DFT results

- PtAl2 (Fm-3m), fluorite-type structure, under a constant hydrostatic tension of 2 GPa, in shear on (001) along [110], other stresses relaxed, stress and strain counted from the hydrostatic state: r2SCAN ε⊥ (normal to the slip plane) at shear strain γ = 1.4% 0.0 %, ε⊥ (normal to the slip plane) at shear strain γ = 3.5% -0.1 %, ε⊥ (normal to the slip plane) at shear strain γ = 7% -0.4 %, ε⊥ (normal to the slip plane) at shear strain γ = 10.5% -1.1 %
- gallium(III) arsenide (#216), ordered alloy with Ge substituting for 1 of 8 Ga atoms, neutral Ga7GeAs8 cell of symmetry F-43m, in shear on (111) along [11-2], other stresses relaxed: r2SCAN ε⊥ (normal to the slip plane) at shear strain γ = 1.4% 0.0 %, ε⊥ (normal to the slip plane) at shear strain γ = 3.5% 0.1 %, ε⊥ (normal to the slip plane) at shear strain γ = 7% 0.5 %, ε⊥ (normal to the slip plane) at shear strain γ = 10.5% 0.7 %, ε⊥ (normal to the slip plane) at shear strain γ = 14% 0.8 %, ε⊥ (normal to the slip plane) at shear strain γ = 17.5% 0.7 %
- indium(III) phosphide (#216), ordered alloy with Sn substituting for 1 of 8 In atoms, neutral In7SnP8 cell of symmetry F-43m, in shear on (111) along [11-2], other stresses relaxed: r2SCAN ε⊥ (normal to the slip plane) at shear strain γ = 21% 0.3 %, ε⊥ (normal to the slip plane) at shear strain γ = 24.5% 0.0 %, ε⊥ (normal to the slip plane) at shear strain γ = 28% -0.4 %, ε⊥ (normal to the slip plane) at shear strain γ = 31.5% -0.8 %, ε⊥ (normal to the slip plane) at shear strain γ = 35% -1.3 %, ε⊥ (normal to the slip plane) at shear strain γ = 38.5% -1.8 %